We ran DD-r2SCAN on a vacancy of In next to a vacancy of O in InGaZnO4 (P2/m) (with its cations ordered, on the In site with 6 O neighbours at a mean 2.19 Å and the O site with 3 In + 1 Zn neighbours at a mean 2.12 Å, net spin 2 μB at charge +1 and 1 μB at charge 0) (remark: one charge is never the lowest (negative U); from an extrapolated curve; such values missed their lab check) and found that its Franck–Condon shift d$_{FC}$ in charge state +1, from the geometry of charge state 0 is 1.32 eV and its dimensionless Huang–Rhys coupling constant S for the defect relaxing in charge state +1 from its charge 0 geometry is 45. When 3C-SiC (F-43m) with Bi on 6.25% of the C sites (3.0×10²¹ cm⁻³) (periodic array of neutral dopants, at the undoped r2SCAN lattice, no spin-orbit coupling) is calculated with DFT-r2SCAN (remark: not checked against measurements), the ΔE of the lowest split CBM level (doped minus undoped) is -1.286 eV, the spectral weight (split conduction band edge, lowest level) is 30 %, the ΔE of the second-lowest split CBM level (doped minus undoped) is 0.229 eV and the unfolded spectral weight of the second-lowest component of the split conduction band minimum is 63 %.